Calculated properties

Task: estimate the PET-OMat-S (machine-learned potential) result for FeMn2CSi [P4/mmm].
Answer: isotropic shear modulus μ (Hill approximation) 87.76 GPa, Hill-averaged Young's modulus 232.3 GPa, C11 431.9 GPa, C12 127.5 GPa, C13 108.0 GPa and C33 423.7 GPa